{"formula": "pair of neutral B and Cu atoms in vacuum", "case": "ΔE = E_pair − ΣE_atom, lowest electronic state identified", "xc": "scalar-relativistic PBE0", "remark": "not checked against measurements", "interaction energy (0.1 Å apart) [eV]": 10239.8, "interaction energy (0.125 Å apart) [eV]": 7123.5, "interaction energy (0.15 Å apart) [eV]": 5173.6, "interaction energy (0.2 Å apart) [eV]": 2943.7, "interaction energy (0.25 Å apart) [eV]": 1805.7, "interaction energy (0.3 Å apart) [eV]": 1181.5}
{"formula": "pair of neutral Br and Sr atoms in vacuum", "case": "ΔE = E_pair − ΣE_atom, lowest electronic state identified", "xc": "scalar-relativistic Hartree-Fock", "remark": "not checked against measurements", "interaction energy (1.3 Å apart) [eV]": 62.84, "interaction energy (1.4 Å apart) [eV]": 44.72, "interaction energy (1.5 Å apart) [eV]": 31.94, "interaction energy (1.6 Å apart) [eV]": 22.11, "interaction energy (1.8 Å apart) [eV]": 9.613, "interaction energy (2 Å apart) [eV]": 2.853}
{"formula": "pair of neutral W and Pt atoms in vacuum", "case": "ΔE = E_pair − ΣE_atom, lowest electronic state identified", "xc": "scalar-relativistic r2SCAN", "remark": "not checked against measurements", "interaction energy (0.45 Å apart) [eV]": 7599.8, "interaction energy (0.5 Å apart) [eV]": 5337.5, "interaction energy (0.6 Å apart) [eV]": 2700.4, "interaction energy (0.7 Å apart) [eV]": 1477.4, "interaction energy (0.8 Å apart) [eV]": 843.4, "interaction energy (0.9 Å apart) [eV]": 495.0}
{"formula": "pair of neutral O and Ni atoms in vacuum", "case": "ΔE = E_pair − ΣE_atom, lowest electronic state identified", "xc": "scalar-relativistic CCSD(T)", "remark": "not checked against measurements", "interaction energy (0.9 Å apart) [eV]": 40.34, "interaction energy (1 Å apart) [eV]": 21.93, "interaction energy (1.1 Å apart) [eV]": 10.47, "interaction energy (1.2 Å apart) [eV]": 3.550, "interaction energy (1.3 Å apart) [eV]": -0.442, "interaction energy (1.4 Å apart) [eV]": -2.579}
{"formula": "pair of neutral Y and Pb atoms in vacuum", "case": "ΔE = E_pair − ΣE_atom, lowest electronic state identified", "xc": "scalar-relativistic MP2", "remark": "not checked against measurements", "interaction energy (0.35 Å apart) [eV]": 10790.0, "interaction energy (0.5 Å apart) [eV]": 3730.0, "interaction energy (0.6 Å apart) [eV]": 2053.9, "interaction energy (0.7 Å apart) [eV]": 1212.0, "interaction energy (0.8 Å apart) [eV]": 733.3, "interaction energy (0.9 Å apart) [eV]": 452.8}
{"formula": "an isolated pair of neutral Rb and Zr atoms", "case": "lowest electronic state found, relative to the separate atoms", "xc": "scalar-relativistic r2SCAN", "remark": "not checked against measurements", "interaction energy (0.3 Å apart) [eV]": 9298.7, "interaction energy (0.35 Å apart) [eV]": 6200.3, "interaction energy (0.4 Å apart) [eV]": 4336.9, "interaction energy (0.45 Å apart) [eV]": 3171.5, "interaction energy (0.5 Å apart) [eV]": 2284.9, "interaction energy (0.6 Å apart) [eV]": 1235.5}
{"formula": "pair of neutral S and Pt atoms in vacuum", "case": "ΔE = E_pair − ΣE_atom, lowest electronic state identified", "xc": "scalar-relativistic Hartree-Fock", "remark": "not checked against measurements", "interaction energy (0.3 Å apart) [eV]": 7323.2, "interaction energy (0.35 Å apart) [eV]": 4916.7, "interaction energy (0.4 Å apart) [eV]": 3411.2, "interaction energy (0.45 Å apart) [eV]": 2412.4, "interaction energy (0.5 Å apart) [eV]": 1740.5, "interaction energy (0.6 Å apart) [eV]": 966.6}
{"formula": "an isolated pair of neutral Zr and I atoms", "case": "lowest electronic state found, relative to the separate atoms", "xc": "scalar-relativistic r2SCAN", "remark": "not checked against measurements; r2SCAN's free Zr atom has a configuration that isn't the lowest in CCSD(T)", "interaction energy (1.8 Å apart) [eV]": 10.37, "interaction energy (2 Å apart) [eV]": 2.459, "interaction energy (2.2 Å apart) [eV]": -1.283, "interaction energy (2.4 Å apart) [eV]": -2.932}
{"formula": "an isolated pair of neutral In and I atoms", "case": "lowest electronic state found, relative to the separate atoms", "xc": "scalar-relativistic LDA", "remark": "not checked against measurements", "interaction energy (1.4 Å apart) [eV]": 52.13, "interaction energy (1.5 Å apart) [eV]": 34.25, "interaction energy (1.6 Å apart) [eV]": 22.13, "interaction energy (1.8 Å apart) [eV]": 7.954, "interaction energy (2 Å apart) [eV]": 1.066, "interaction energy (2.2 Å apart) [eV]": -2.220}
{"formula": "pair of neutral C and Fe atoms in vacuum", "case": "ΔE = E_pair − ΣE_atom, lowest electronic state identified", "xc": "scalar-relativistic Hartree-Fock", "remark": "not checked against measurements", "interaction energy (1.4 Å apart) [eV]": 2.832}
{"formula": "pair of neutral Tc and Ru atoms in vacuum", "case": "ΔE = E_pair − ΣE_atom, lowest electronic state identified", "xc": "scalar-relativistic r2SCAN", "remark": "not checked against measurements; r2SCAN's free Tc atom has a configuration that isn't the lowest in CCSD(T)", "interaction energy (1 Å apart) [eV]": 181.2, "interaction energy (1.1 Å apart) [eV]": 106.8, "interaction energy (1.2 Å apart) [eV]": 62.19, "interaction energy (1.3 Å apart) [eV]": 35.07, "interaction energy (1.4 Å apart) [eV]": 18.57, "interaction energy (1.5 Å apart) [eV]": 8.619}
{"formula": "an isolated pair of neutral O and Na atoms", "case": "lowest electronic state found, relative to the separate atoms", "xc": "scalar-relativistic ωB97M-V", "remark": "not checked against measurements", "interaction energy (0.3 Å apart) [eV]": 945.9, "interaction energy (0.35 Å apart) [eV]": 656.5, "interaction energy (0.4 Å apart) [eV]": 462.8, "interaction energy (0.45 Å apart) [eV]": 330.9, "interaction energy (0.5 Å apart) [eV]": 239.7, "interaction energy (0.6 Å apart) [eV]": 131.2}
{"formula": "pair of neutral K and Br atoms in vacuum", "case": "ΔE = E_pair − ΣE_atom, lowest electronic state identified", "xc": "scalar-relativistic PBE0", "remark": "not checked against measurements", "interaction energy (1.8 Å apart) [eV]": 5.241, "interaction energy (2 Å apart) [eV]": 0.482, "interaction energy (2.2 Å apart) [eV]": -2.032, "interaction energy (2.4 Å apart) [eV]": -3.262}
{"formula": "pair of neutral Pd and Cs atoms in vacuum", "case": "ΔE = E_pair − ΣE_atom, lowest electronic state identified", "xc": "scalar-relativistic r2SCAN", "remark": "not checked against measurements", "interaction energy (0.8 Å apart) [eV]": 697.8, "interaction energy (0.9 Å apart) [eV]": 443.3, "interaction energy (1 Å apart) [eV]": 278.4, "interaction energy (1.1 Å apart) [eV]": 174.6, "interaction energy (1.2 Å apart) [eV]": 109.8, "interaction energy (1.3 Å apart) [eV]": 69.29}
{"formula": "pair of neutral Ge and Tc atoms in vacuum", "case": "ΔE = E_pair − ΣE_atom, lowest electronic state identified", "xc": "scalar-relativistic PBE0", "remark": "not checked against measurements", "interaction energy (0.7 Å apart) [eV]": 626.2, "interaction energy (0.8 Å apart) [eV]": 377.1, "interaction energy (0.9 Å apart) [eV]": 236.3, "interaction energy (1 Å apart) [eV]": 150.3, "interaction energy (1.1 Å apart) [eV]": 95.88, "interaction energy (1.2 Å apart) [eV]": 61.25}
{"formula": "pair of neutral Mg and Mn atoms in vacuum", "case": "ΔE = E_pair − ΣE_atom, lowest electronic state identified", "xc": "scalar-relativistic CCSD(T)", "remark": "not checked against measurements", "interaction energy (0.45 Å apart) [eV]": 843.1, "interaction energy (0.5 Å apart) [eV]": 617.8, "interaction energy (0.6 Å apart) [eV]": 359.4, "interaction energy (0.7 Å apart) [eV]": 227.2, "interaction energy (0.9 Å apart) [eV]": 97.00, "interaction energy (1 Å apart) [eV]": 62.75}